First-principles data

DFT (PBEsol) gives monoclinic GaInS3 (No. 8) an electron effective mass of 0.21 electron masses.

DFT (PBE) predicts that orthorhombic BGaP2 (No. 26) (remark: doubtful: the gap is so narrow that the bands may be inverted) has an electron effective mass of 0.33 electron masses.

DFT-LDA predicts that monoclinic Hf2SSe3 (No. 6) has an electron effective mass of 0.42 electron masses.

DFT (PBE) gives tetragonal Br2ClCsPb (No. 123) an electron effective mass of 0.22 electron masses.

r2SCAN meta-GGA predicts that monoclinic Ge3Si8Sn (No. 5) has an electron effective mass of 0.28 electron masses.

DFT (PBE) predicts that rhombohedral AlN4Sc3 (No. 166) (remark: doubtful: the gap is so narrow that the bands may be inverted) has an electron effective mass of 0.28 electron masses.

LAK predicts that cubic MoNa4O8W (No. 216) (remark: doubtful) has an electron effective mass of 7.82 electron masses.

TPSS gives a sheet of monoclinic SSe3Sn2 (No. 7) (2 layers) (remark: doubtful) an electron effective mass of 0.32 electron masses.

PW91 predicts that tetragonal H4Na2Pt (No. 139) has an electron effective mass of 0.54 electron masses.

rev-vdW-DF2 gives a sheet of rhombohedral CrSiTe3 (No. 148) (1 layer) an electron effective mass of 0.64 electron masses.

rVV10 predicts that triclinic O10PdPtTe4 (No. 2) has an electron effective mass of 2.09 electron masses.

PBE+D3(BJ) gives a sheet of hexagonal BiClTe (No. 186) (1 layer) an electron effective mass of 0.15 electron masses.

DFT (PBEsol) gives cubic CaMgO8Rh4 (No. 216) an electron effective mass of 0.82 electron masses.

DFT (PBEsol) gives Cs2HgTeS (Pmc21) an electron effective mass of 0.46 electron masses.

DFT-LDA gives trigonal K3O2S (No. 143) an electron effective mass of 0.64 electron masses.

DFT (PBE) predicts that tetragonal CdMgO4Zn2 (No. 121) has an electron effective mass of 0.18 electron masses.

DFT-LDA gives a sheet of Sb2Se3 (Pnma) (2 layers) (remark: doubtful) an electron effective mass of 0.19 electron masses.

DFT (PBEsol) gives rhombohedral Cu3S3SeTa (No. 160) an electron effective mass of 1.20 electron masses.

DFT (PBE) predicts that cubic Cl6CsKTe (No. 216) has an electron effective mass of 0.69 electron masses.

DFT (PBE) predicts that LuBiAl2O6 (R3) has an electron effective mass of 0.46 electron masses.

PBE+D3(BJ) gives a sheet of rhombohedral Sb2Te3 (No. 166) (1 layer) an electron effective mass of 0.10 electron masses.

rev-vdW-DF2 gives monoclinic C3CaCd2N6 (No. 12) an electron effective mass of 0.71 electron masses.

DFT (PBEsol) predicts that rhombohedral AlInN4Sc2 (No. 166) has an electron effective mass of 0.52 electron masses.

DFT (PBEsol) predicts that monoclinic Al8Hf2MgN12Zn (No. 8) has an electron effective mass of 0.40 electron masses.